Computed values

crystal & space group & functional & site moments (Ce) [μB] \\
\hline
Rb₃CeF₆ & Fm-3m, No. 225 & r²SCAN+U & 0.93 \\